Calculated properties

Calculations on neutral germanium on the antimony site (GeSb) (site 2 of 2) in a sheet of GeSb2Se4 (28-atom supercell) with LDA (remark: doubtful) yield a vacuum work function of 5.44 eV.
Experiment gives TiSi2 (Fddd) a work function of 4 eV. Calculations on the (001) C54 titanium disilicide surface (Fddd) (10.7-Å-thick slab) with GGA-PBEsol yield a vacuum work function of 3.56 eV.
With r²SCAN, we obtain for the (100) ZrTi2O surface (Cmmm) (11.7-Å-thick slab) a vacuum work function of 3.93 eV.
Calculations on a (0001) film of Fe (about 10 Å thick, with Co for the outermost Fe) with LDA (remark: doubtful) yield a vacuum work function of 5.02 eV.
Calculations on a (110) film of TiN (about 9 Å thick, with Cr for the outermost Ti) with GGA-PBE yield a vacuum work function of 4.27 eV.
With r²SCAN, we obtain for the (110) FeCoB surface (Fmmm) (3.6-Å-thick slab) a vacuum work function of 4.25 eV.
Calculations on the (110) β1-NiZn surface (9.4-Å-thick slab) with GGA-PBEsol yield a vacuum work function of 4.55 eV.
Calculations on the (001) face of CuP2 (copper diphosphide) (P2_1/c) (6.8-Å-thick slab) with GGA-PBEsol yield a vacuum work function of 5.26 eV.